| Formula | Space group | System | Method | ΔM_tot per vacancy [Bohr magnetons] |
|---|---|---|---|---|
| Y2Rh6B | Fm-3m | neutral Y vacancy | DFT (r2SCAN) | 0.00 |
| Mg9Zn2As4Te5 | R-3m | neutral Te vacancy | r²SCAN+rVV10 | 0.00 |
| Cu2InGaSe4 | Pmn21 | neutral Cu vacancy | DFT (r2SCAN) | 0.00 |
| chalcopyrite LiInTe2 | I-42d | neutral Te vacancy | r²SCAN+rVV10 | 0.00 |
| Lu3AlC3 | Pnma | neutral Al vacancy | DFT (r2SCAN) | 0.00 |
| CoCuAl2 | Fm-3m | neutral Co vacancy | DFT (r2SCAN) | 1.29 |
| BiSb3Te3 | R-3m | neutral Te vacancy | r²SCAN+rVV10 | 0.00 |
| TiVRe10N6 | R3m | neutral N vacancy | DFT (r2SCAN) | 0.00 |
| full-Heusler Co2MnSi | - | neutral Co vacancy | DFT (r2SCAN) | -2.98 |
| Ra9Hg2Se9 | I4/mmm | neutral Se vacancy | r²SCAN+rVV10 | 0.00 |
| quadruple perovskite YCu3V4O12 | - | neutral O vacancy | DFT (r2SCAN) | 2 |
| WTeO6 | R-3 | neutral O vacancy | DFT (r2SCAN) | 0.00 |